Simulation summary

Crystal & System & Functional & Remark & Result \\
\hline
hydroxylated α-Al$_{2}$O$_{3}$(0001) with a bridging OH density of 15.3 nm⁻² & gain peak (mostly the O-H stretch of OH bonded to two Al) in the infrared difference spectrum (after less before, reacting groups only, field normal to the surface, 20 cm-1 line width) of the step O-H* + MoOCl4 → O-MoOCl3* + HCl, 1.4 nm² per periodic cell & r²SCAN+rVV10 & such values missed their lab check in r2SCAN+rVV10; the product may have lower forms & wave number (harmonic) 3833 1/cm \\
diamond cubic Si & sulfur on a lattice site complexed with nitrogen at an interstitial site, total magnetic moment 0 μB for q = +1 and 1 μB for q = 0 & DD-r²SCAN + one-dimensional multiphonon theory with HSE06 coupling & depends on the cell's size; from an extrapolated curve; near or past the s-wave limit, so it only shows fast capture; such values missed their lab check badly, and real capture can be far faster & electron capture cross-section σ$_{n}$ at room temperature via direct multiphonon emission, defect charge q = +1 before capture 1.3e-13 cm² \\
Rh(CH$_{2}$CHCH$_{2}$)$_{2}$(CH$_{2}$CHCH)/Rh(211) adsorption system & - & rev-vdW-DF2 & - & Bader net charge Q$_{ads}$ -0.42 e; work function change upon adsorption at one adsorbate per 1.78 nm² -0.69 eV; highest harmonic vibrational frequency of the adsorbate 3116 1/cm \\
amorphous Si3N4 with 4.3 NH2 and 4.3 NH per nm², carrying the product of Ru(dmbd)(CO)3 → Ru(dmbd)(CO)2* + CO & reaction Ru(dmbd)(CO)2* + H2 → Ru(dmbd)(CO)(H2)* + CO (with the co-reactant's H-H bond parted), in-plane cell area 1.16 nm² & rev-vdW-DF2//r²SCAN+rVV10 & not checked against measurements; its edge-sharing tetrahedra may be unusually reactive; one patch of a glass that a learned potential made; the ligand could probably leave far faster unaided; the slab has a lower form & E$_{a}$ from the adsorbed state 2.02 eV; transition-state energy relative to the separated reactants 1.94 eV \\
uncharged 180° domain wall in a CuInP2S6-type monolayer of CuInP2Se6 & at +4% biaxial strain, started between two rows of mobile ions, two walls per 4 cells & r²SCAN+rVV10 & not checked against measurements; the wall may be at a saddle, and functionals differ widely & domain wall energy (negative if stripe domains are favored) -14.31 meV/Å; wall width (from the steepest gradient between rows) 5.8 Å; polar displacement ratio u$_{max}$/u$_{0}$ (peak between walls over uniform layer) 1.02 \\
clean (110) surface of tungsten & surface W atom (bonded to H and 10 W, and to S of the adsorbate; 0.1 Å above the adsorbate-free surface's top heavy atom) beside reacted HexSH (split into C6H13S (on W) and H (on W)), at a coverage of 0.88/nm² & r²SCAN ΔSCF on r²SCAN+rVV10 geometries & its lab check passed, but had no case like this; other products may be lower & E$_{B}$(W 4f7/2) (E$_{F}$ = 0, calibrated to one experimental line) 31.32 eV; W 4f7/2 chemical shift referenced to the substrate's own W 4f7/2 line -0.08 eV; initial-state part of BE(W 4f7/2) − BE(substrate W 4f7/2) 0.08 eV; final-state component of the W 4f7/2 CLS (referenced to the substrate line) -0.16 eV \\
methylated amorphous SiO$_{2}$ as a model for SiOCH, with 2.8 Si–CH$_{3}$ nm⁻² and 1.4 OH nm⁻² & reaction [C4H12NSi]* + Ru(tmm)(CO)3 → [C4H12NSi]Ru(tmm)(CO)2* + CO (Ru(tmm)(CO)3 = tricarbonyl(trimethylenemethane)ruthenium) at a full inhibitor layer of bis(dimethylamino)dimethylsilane (bound by SiMe2(NMe2)2 + H* → SiC4H12N* + C2H7N; 0.7 per nm²), in-plane cell area 1.45 nm² & ωB97M-V//r²SCAN+rVV10 & not checked against measurements; an unconfirmed saddle; one patch of a glass that a learned potential made; the slab may have a lower form & transition-state energy relative to the separated reactants 1.23 eV; E$_{a}$ from the adsorbed state 1.85 eV \\
bare Pt(111) versus amorphous SiO2 with 4.1 OH per nm² & initial uptake of MoCl5 after the inhibitor acetylacetone (enol) (100 Pa; a layer with a one-molecule gap in each cell wherever it stays), precursor at 10 Pa & transition-state theory on optB88-vdW//r²SCAN+rVV10 (no better than guessing on published processes) & r2SCAN+rVV10 missed its lab check on sticking probabilities; first steps on ideal surfaces, not a film's selectivity; one patch of a glass that a learned potential made; the slab has a lower form; this approach missed its lab check on selectivity; uptake on Pt(111) may be too high; uptake on SiO2 may be too low & log10 of the relative uptake rate on Pt(111) versus SiO$_{2}$ at 250 °C 0.0 \\